Simulation summary

[rev-vdW-DF2] TiWGe in P-62m: average DOS within approximately ±0.2 eV of the Fermi level = 0.856 states/eV per atom
[DFT (r2SCAN)] KTlGe in P-6m2: average DOS within approximately ±0.2 eV of the Fermi level = 0.097 states/eV per atom
[DFT (LDA)] Y3As2Bi in P-3m1, +1.6% biaxial strain in the (0001) plane: average DOS within approximately ±0.2 eV of the Fermi level = 0.187 states/eV per atom
[r2SCAN+rVV10] VSi in Pnma: average DOS within approximately ±0.2 eV of the Fermi level = 0.754 states/eV per atom
[DFT-PBEsol] Ag2CuAl in Imm2: average DOS within approximately ±0.2 eV of the Fermi level = 0.282 states/eV per atom, average electron speed at the Fermi level = 10.12 10⁵ m/s, intraband plasma frequency ωp (isotropic average) = 7.629 eV, ⟨ρλ⟩ (orientational average) = 9.647 10⁻¹⁶ Ω m²
[DFT (LDA)] Na2AgAuTe2 in P-6m2: average DOS within approximately ±0.2 eV of the Fermi level = 0.027 states/eV per atom
[DFT (r2SCAN)] Ta2GaGe in R3m: average DOS within approximately ±0.2 eV of the Fermi level = 0.562 states/eV per atom, average electron speed at the Fermi level = 5.445 10⁵ m/s
[DFT (r2SCAN)] Sc3PtZn2 in P-3m1: average DOS within approximately ±0.2 eV of the Fermi level = 0.609 states/eV per atom, intraband plasma frequency ωp (isotropic average) = 4.098 eV, ħω_p,ab = 4.322 eV, Drude plasma energy ħω_p along the c axis = 3.609 eV, ⟨ρλ⟩ (orientational average) = 13.25 10⁻¹⁶ Ω m², bulk resistivity × MFP, basal plane = 12.12 10⁻¹⁶ Ω m²